Calculated properties

When a surface In atom (bonded to 3 As, and to Br of the adsorbate; 0.3 Å below the adsorbate-free surface's top heavy atom) beside reacted HBr (split into Br (on In) and H (on As)) on bare (110) face of In0.5Ga0.5As (areal coverage of 0.69 per square nanometer) is calculated with r2SCAN+rVV10 (remark: the alloy is an ordered stand-in; other products may be lower), the shortest In-As bond distance is 2.63 Å, the max. In-As bond distance is 2.66 Å and the In–Br bond length to the adsorbate is 2.56 Å.